Simulation summary

Compound  Symmetry  Case  Method  Remark  Result
ordered Hf0.5Zr0.5SnSe4  -  nanosheet  PBE  doubtful: the cell and its end members may not have kept one structure  E_mix (reference: Hf3ZrSe8 and ZrSn3Se8 sheets of the same type) 20.20 meV atom⁻¹
rock salt terbium monoselenide  -  (110)-oriented surface, 4.1 Å slab  PBEsol  doubtful: the average over energy may be far from the value at the Fermi level itself, and can even change the other way  DOS near EF (about ±0.2 eV) 3.759 states/eV per atom
ordered W0.5Mo0.5S1.5Se0.5  P3m1  Bi replacing Se, 1-in-4 replacement  PBE  doubtful: it includes the strain energy of another functional's geometry  substitution energy 2.1 eV
ZrSnS4  P2/m  nanosheet, 3-layer slab  optB88-vdW  -  work function 6.7 eV
molybdenum mononitride (MoN)  P63/mmc  (11-20)-oriented surface, 4.3 Å slab  LDA  -  DOS near EF (about ±0.2 eV) 0.460 states/eV per atom
WSeTe  P-3m1  nanosheet, 1-layer  PBE+rVV10L  -  calculated bandgap 1.4 eV
NbSSe  P-3m1  P replacing Se, 1-in-8 replacement  PBE+D3(BJ)  -  DOS near EF (about ±0.4 eV) 0.692 states/eV per atom
GeSi2C2Sn  P3m1  P substituting for C (next to 4 Si), 1 in 8  PBEsol  -  DOS near EF (about ±0.4 eV) 0.142 states/eV per atom
elpasolite cesium sodium yttrium fluoride  Fm-3m  neutral Na self-interstitial, 30-atom supercell, elemental reference states  LDA  doubtful: it includes the strain energy of another functional's geometry  formation energy E_f 1.9 eV
Ir3CuCo2Al6  P-3m1  -  PBE  -  cell length a 4.192 Å; length of lattice vector c 10.32 Å; crystallographic density Dx 9.729 g/cc; mean NN distance 2.548 Å; minimum atomic pair distance r_min 2.532 Å
ordered In0.5Ga0.5Se  R3m  Te replacing Se (next to 3 In), 1-in-14 replacement  r2SCAN+D4  -  calculated widest band gap in the vicinity of the Fermi level 0.743 eV; calculated HOMO-LUMO gap 0.743 eV
Bi4AsTe3SeBr  Cm  -  PET-OMat-S+D3(BJ) (machine-learned potential)  -  formation energy -0.2 eV/atom